Calculated properties

Ru(0001)-(2×2) with 0.25 ML of O in hcp sites, C atom (bonded to 2 H, C and Zn; C-C 1.52 Å, C-Zn 1.95 Å) of intact adsorbed ZnEt2, adsorbate coverage of 0.57 per nm²
functional: PBEsol ΔSCF on r²SCAN+rVV10 geometries
remark: not checked against measurements; at best metastable, as a reacted form is lower
core-level C 1s binding-energy shift (relative to C bonded to 2 H, C and Zn in gaseous ZnEt2, after adding the adsorbate-free surface's work function): -1.01 eV